Simulation summary

When hexagonal MnPt₃ in P6₃/mmc, no. 194 is calculated with r2SCAN meta-GGA, the bulk modulus B0 is 220 GPa.

When orthorhombic PtRh₅Al₆ in Cmmm, no. 65 is calculated with PET-OMat-S (machine-learned potential), the bulk modulus B0 is 188 GPa.

When rhombohedral CuPdSn₆ in R3̄, no. 148 (same cell size and shape as CuAuSn₆) is calculated with SevenNet-l3i5 (machine-learned potential), the bulk modulus B0 is 46 GPa.

We ran HSE06 hybrid DFT on tetragonal WAlGe in I4mm, no. 107 and found that its bulk modulus B0 is 187 GPa.

We ran SevenNet-0 (machine-learned potential) on Mn3CoNi12 in P4/mmm and found that its bulk modulus B0 is 179 GPa.

When Nb2CoTa5 in Imm2 is calculated with MACE-MPA-0 (machine-learned potential), the bulk modulus B0 is 205 GPa.

When CaNi2AlIn in I-4m2 is calculated with MACE-MPA-0 (machine-learned potential), the bulk modulus B0 is 69 GPa.

When orthorhombic TaPd₃ in Pmmn, no. 59 (same cell size and shape as TaNi₃) is calculated with r2SCAN meta-GGA, the bulk modulus B0 is 641 GPa.

We ran SevenNet-0 (machine-learned potential) on tetragonal ordered TlLiSe₀.₅Te₀.₅ in P4mm, no. 99 and found that its bulk modulus B0 is 28 GPa.

When Zr5VC6 in C2/m is calculated with SevenNet-0 (machine-learned potential), the bulk modulus B0 is 252 GPa.

When monoclinic Sr₂BiNbO₆ in C2/m, no. 12 is calculated with MACE-MPA-0 (machine-learned potential), the bulk modulus B0 is 123 GPa.

When Mo2CrMn in Fm-3m is calculated with DFT (PBEsol), the bulk modulus B0 is 283 GPa.

When tetragonal Fe₃Al₅ in P4/mmm, no. 123 is calculated with r2SCAN meta-GGA, the bulk modulus B0 is 169 GPa.

When monoclinic Fe₃Pd₄ in C2/m, no. 12 is calculated with DFT (PBEsol), the bulk modulus B0 is 192 GPa.

We ran MACE-MPA-0 (machine-learned potential) on rhombohedral Ba₂Pd₃ in R3̄m, no. 166 and found that its bulk modulus B0 is 37 GPa.

We ran PET-MAD-S 1.6 (machine-learned potential) on tetragonal Ta₄ZrC₄ in I4/m, no. 87 and found that its bulk modulus B0 is 231 GPa.

When orthorhombic Zr₃SiP in Cmcm, no. 63 is calculated with DFT (PBEsol), the bulk modulus B0 is 125 GPa.

When Ba2Ir3O8 in C2/m is calculated with MACE-MPA-0 (machine-learned potential), the bulk modulus B0 is 101 GPa.

When tetragonal CeRuSbO in P4/nmm, no. 129 (same cell size and shape as CeRuAsO) is calculated with r2SCAN meta-GGA, the bulk modulus B0 is 129 GPa.

When tetragonal TiCr₂Co₉ in P4/mmm, no. 123 is calculated with DFT (PBEsol), the bulk modulus B0 is 274 GPa.

When tetragonal MoAlGe in I4mm, no. 107 is calculated with PET-OMat-S (machine-learned potential), the bulk modulus B0 is 151 GPa.

We ran EAM (force field) on orthorhombic CoCu₃ in Pmmn, no. 59 (remark: not the ground state) and found that its bulk modulus B0 is 132 GPa.

When orthorhombic Mn₅CoIn₆ in Immm, no. 71 is calculated with SevenNet-0 (machine-learned potential), the bulk modulus B0 is 61 GPa.

We ran DFT (PBEsol) on Nb5In3 in Cmmm and found that its bulk modulus B0 is 152 GPa.